First-principles data

A neutral O vacancy (4-fold site) in gamma-HMnO2 in P21/c (32-atom cell, from the pure elements) was studied in r2SCAN+rVV10 (remark: doubtful: it includes the strain energy of another functional's geometry), where its formation enthalpy equals 4.01 eV.

Within PET-MAD-S 1.6 (machine-learned potential), a neutral Ti-on-Hf antisite (TiHf) in ordered Hf0.5Ti0.5Si2 in F222, #22 (36-atom cell, from the pure elements) is found to have a formation enthalpy of -0.18 eV.

A neutral Cd-on-Ga antisite (CdGa) in ordered Mg0.5Cd0.5Ga2O4 in F-43m, #216 (28-atom cell, from the pure elements) was studied in MACE-MPA-0 (machine-learned potential), where its formation enthalpy equals 3.36 eV.

A neutral Al-on-Ga antisite (AlGa) (site 1 of 2) in Al2GaN3 in Cm, #8 (36-atom cell, from the pure elements) was studied in DFT (LDA) (remark: doubtful: it includes the strain energy of another functional's geometry), where its formation enthalpy equals -1.87 eV.

Within PET-OMAD-S (machine-learned potential), a neutral Sb-on-P antisite (SbP) (next to 5 In) in AlIn2P2Sb in I4mm, #107 (30-atom cell, from the pure elements) is found to have a formation enthalpy of -0.05 eV.

Within r2SCAN+D3(BJ)-ATM, a neutral Se interstitial in W3MoS7Se in P3m1 (48-atom cell, from the pure elements) (remark: doubtful: it includes the strain energy of another functional's geometry) is found to have a formation enthalpy of 3.41 eV.

Measurements on Sn (I41/amd) find a vacancy formation energy of 0.5 eV (positron annihilation). Within DFT-r2SCAN, a neutral Sn vacancy in α-Sn in Fd-3m (32-atom cell, from the pure elements) is found to have a formation enthalpy of 2.39 eV.

Within PET-OMat-S (machine-learned potential), a neutral Nb-on-Ta antisite (NbTa) in NNbTa in P3m1, #156 (27-atom cell, from the pure elements) is found to have a formation enthalpy of 0.08 eV.

A neutral vacant Zr site (VZr) (next to 3 C and 3 N) in CHfN2Zr2 in P3m1, #156 (24-atom cell, from the pure elements) was studied in DFT-PBEsol, where its formation enthalpy equals 5.53 eV.

A neutral Mo vacancy (next to 3 S and 3 Se) in WMoS2Se2 in P3m1 (36-atom cell, from the pure elements) was studied in PET-OMat-S+D3(BJ) (machine-learned potential), where its formation enthalpy equals 5.36 eV.

Within DFT-PBEsol, a neutral vacant O site (VO) (site 4 of 9) in As3H2NaO9 in P-1, #2 (30-atom cell, from the pure elements) is found to have a formation enthalpy of 2.59 eV.

A neutral Ga-on-Al antisite (GaAl) in AlGa2Sb3 in Cm, #8 (30-atom cell, from the pure elements) was studied in PBEsol+D3 (remark: doubtful: it includes the strain energy of another functional's geometry), where its formation enthalpy equals -0.02 eV.